{"compound": "V5AgC2", "space_group": "Immm", "method": "PET-MAD-S 1.6 (machine-learned potential)", "formation energy from the elements [eV/atom]": -0.28}
{"compound": "KLiSn4Cl10", "space_group": "I422", "method": "LAK", "remark": "doubtful: it includes the strain energy of another functional's geometry", "formation energy from the elements [eV/atom]": -1.43}
{"compound": "PbAlTi4C2", "space_group": "P-6m2, no. 187", "method": "r²SCAN", "formation energy from the elements [eV/atom]": -0.76}
{"compound": "ZnAg3", "space_group": "Fm-3m, no. 225", "method": "PET-OMAD-S (machine-learned potential)", "formation energy from the elements [eV/atom]": -0.01}
{"compound": "Ir3Ti4", "space_group": "R-3, no. 148", "method": "optPBE-vdW", "remark": "doubtful: it includes the strain energy of another functional's geometry", "formation energy from the elements [eV/atom]": -0.79}
{"compound": "BiAg2SbS2Cl4", "space_group": "Amm2, no. 38", "method": "BEEF-vdW", "remark": "doubtful: it includes the strain energy of another functional's geometry", "formation energy from the elements [eV/atom]": -0.65}
{"compound": "TaMn2CoO6", "space_group": "P1, no. 1", "method": "optB86b-vdW", "remark": "doubtful: it includes the strain energy of another functional's geometry", "formation energy from the elements [eV/atom]": -1.94}
{"compound": "NbSe2", "space_group": "Pa-3, no. 205", "method": "MACE-MPA-0 (machine-learned potential)", "remark": "doubtful: it includes the strain energy of another functional's geometry", "formation energy from the elements [eV/atom]": -0.40}